Q: What does SevenNet-0 (machine-learned potential) give for tetragonal InYN$_2$ (space group No. 129)?
A: The mean atomic volume is 14 Å³/atom.